Computed values

compound	space group	system	method	result
CaPb$_{2}$	P6$_{3}$/mmc	ε$_{biax}$ = -3% in the (0001) plane	LDA	atomic volume 28.7 Å^3/atom
MgCd$_{2}$ZnTe$_{4}$	P3m1	-	PBEsol	electron effective mass 0.09 mₑ